First-principles data

PBEsol run on wurtzite AlN [P63mc], substitutional bromine on the nitrogen site (Br_N), in the q = +2 charge state finished: interatomic separation r(Br-Al) for the 3 Al atoms closest to Br = 2.34 angstrom, Br–Al bond-stretching force constant (3 nearest Al neighbours) = 7.2 eV/Å², Br–Al distance (4th nearest Al atom) = 2.49 angstrom, bond-stretching force constant k between Br and its 4th closest Al atom = 3.2 eV/Å²